First-principles data

1. Li15Si4 in No. 220: DFT-r2SCAN field gradient Vzz (Si) -0.35 ×10²¹ V/m², field gradient's asymmetry (Si) 0.00
2. HfTa5W6 in Immm: DFT-r2SCAN field gradient Vzz (Hf) -2.03 ×10²¹ V/m², field gradient's asymmetry (Hf) 0.98, quadrupole coupling size (Hf) 165 MHz, highest NQR line (Hf) 31.7 MHz